First-principles data

PBEsol predicts that orthorhombic TiPbO₂Se (No. 25) has a formation enthalpy of -1.72 eV atom⁻¹.

MACE-MPA-0 (machine-learned potential) gives cubic TiMg₄SiO₈ (No. 216) a bulk elastic modulus of 161 GPa.

PBE+U gives Pb2FeTa6O18 (Cm) a cell volume per atom of 14.2 A^3/atom.

PBEsol gives orthorhombic NiCoFePt (No. 25) a formation enthalpy of -0.06 eV atom⁻¹.

PBE gives orthorhombic Cu₃AgO₂ (No. 64) a cell volume per atom of 14.7 A^3/atom.

PBEsol gives trigonal Al₂PAs (No. 156) a bulk elastic modulus of 79 GPa.

PBE+D3(BJ) gives hexagonal ReSeTe (No. 187) a cell volume per atom of 21.7 A^3/atom.

PBEsol predicts that hexagonal triiron nitride (No. 182) has a magnetization M of 1.45 μB/atom. Experimentally, it has a saturation moment per atom of 1.49 μB (ε, 298 K).

PBE gives cubic aluminum antimonide (uniaxially strained by +1.6% along [110]) a D_calc of 4.076 g/cm3, an average nearest-neighbor distance of 2.694 Å, a minimum first-shell distance around Sb of 2.694 Å, a distance from Sb to its farthest first-shell neighbor of 2.707 Å and an average Poisson strain of -0.393 %. In experiments on unstrained AlSb (F-43m), the density is 4.26 g/cm³ (300 K).

PBE gives cubic Pb₄SiIBr₃ (No. 215) a calculated bandgap of 0.00 eV.

PBE predicts that tridymite-type aluminum phosphate (No. 186) (+2.4% biaxial (0001) strain at constant perpendicular cell length) (remark: doubtful) has a directional harmonic mean hole mass ⟨1/mh*⟩⁻¹ of 1.855 m_0 and a strain energy of 16.31 meV/atom.

r2SCAN gives HgF2 (Fm-3m) a polycrystalline shear modulus in the Voigt-Reuss-Hill approximation of 18.55 GPa, a Young's modulus E in the Hill approximation of 52.57 GPa, an elastic tensor component C11 of 158.8 GPa, an elastic tensor component C12 of 79.10 GPa and an elastic tensor component C44 of 10.49 GPa.

PET-OMat-S (machine-learned potential) predicts that Al4P2AsSb (Pmm2) (-2% biaxial strain in the (010) plane) has a lowest zone-centre optic mode frequency (negative when imaginary) of 68.55 cm⁻¹.

r2SCAN predicts that rhombohedral Al₂Ga₂AsSb₃ (No. 160) (uniaxially strained by -1.5% along [0001]) has an electron effective mass of 0.17 m_0.

r2SCAN predicts that Fe5CoPtNi (P4/mmm) has a magnetization M of 2.10 μB/atom.

HSE06@PBE gives LiGaO2 (P41212) a calculated direct band gap of 5.052 eV. When LiGaO2 (Pna21) is measured, the band gap is 5.2 eV.